Computed values

| Compound | Space group | System | Theory | Remark | Surface energy σ [J m-2] |
|---|---|---|---|---|---|
| AlGaCuNb(010) surface | Pmmm | - | r2SCAN meta-GGA | - | 2.0 |
| Tm5As2S4 | P2/m | (10-1) surface | r2SCAN meta-GGA | - | 0.8 |
| BeSiP2(120) surface | Pna2_1 | - | r2SCAN meta-GGA | - | 1.1 |
| CsB2AsO6 | Pna21 | (120) surface | r2SCAN meta-GGA | perhaps lowered by a distortion | 0.4 |
| Rb2Se2O7 | C2/c | (010) surface | r2SCAN meta-GGA | - | 0.2 |
| AlBe2F7(001) surface | C2 | - | r2SCAN meta-GGA | - | 0.9 |
| FeAl3N4 | P-43m | (210) surface | r2SCAN meta-GGA | - | 3.1 |
| KZnAlAs2 | P3m1 | (0001) surface | r2SCAN+rVV10 | may be polar | 0.6 |
| NiLiAsO4(001) surface | Imma | - | r2SCAN+U | - | 1.0 |
| NbNaSiO5(10-2) surface | P2_1/c | - | r2SCAN+rVV10 | - | 1.3 |
| SrHg3Ti4O12 | R-3 | (2-1-13) surface | r2SCAN meta-GGA | may be polar | 1.2 |
| potassium magnesium phosphate(121) surface | Pna2_1 | - | r2SCAN meta-GGA | perhaps lowered by a distortion | 0.7 |
| TiAlLaSrO6(110) surface | F-43m | another termination | r2SCAN meta-GGA | may be polar | 4.2 |
| Mg6Ca3Si5(10-11) surface | P6_3/m | - | r2SCAN meta-GGA | - | 1.0 |
| In3SnO6 | Ibca | (101) surface | r2SCAN meta-GGA | - | 0.7 |
| Sn2InBr5(110) surface | I4/mcm | - | r2SCAN+rVV10 | - | 0.2 |